Sn2Ge3C (P3m1) by r2SCAN meta-GGA => a-axis length 3.968 Å, lattice constant c 9.885 Å, mass density 5.757 g cm⁻³, mean NN distance 2.297 Å, separation of the closest pair of atoms 2.001 Å
Sr4MgLa (Amm2) by r2SCAN meta-GGA => a-axis length 6.343 Å, b 12.72 Å, lattice constant c 6.799 Å, mass density 3.109 g cm⁻³, mean NN distance 3.729 Å, mean nearest-neighbour (NN) distance of magnesium for a coordination number of 12 3.971 Å
BaAu4Bi (F-43m) by r2SCAN meta-GGA => a-axis length 8.214 Å
cubic mercury telluride (F-43m), Sb replacing Hg (SbHg), 25% Sb doping by r2SCAN meta-GGA => a-axis length 6.765 Å, average of the 4 shortest interatomic distances from the doping site 3.005 Å, change in cell volume per atom 8.783 %
Hf2ZrCo3 (P4/mmm) by r2SCAN meta-GGA => a-axis length 3.178 Å, lattice constant c 9.573 Å
BaSrAl4O8 (Imm2) by r2SCAN meta-GGA => a-axis length 8.350 Å, b 9.114 Å, lattice constant c 5.086 Å
cubic perovskite BaNbO3 (Pm-3m), Ge replacing Nb (GeNb), 7.14% Ge doping by r2SCAN meta-GGA => a-axis length 4.088 Å, average of the 6 shortest interatomic distances from the doping site 1.949 Å, change in cell volume per atom -0.897 %
Ti4MoBi (C2/m) by r2SCAN meta-GGA => a-axis length 10.21 Å, b 3.462 Å, lattice constant c 6.360 Å, mass density 7.741 g cm⁻³, mean NN distance 2.777 Å, ∠(a, c) of the conventional cell 108.7 deg